Calculated properties

At the LDA level, NiNbAl2 intermetallic (space group No. 123) shows a formation energy from the elements of -0.43 eV per atom.
According to PBEsol, BaSrGa intermetallic (space group No. 216) has a formation energy from the elements of -0.18 eV per atom.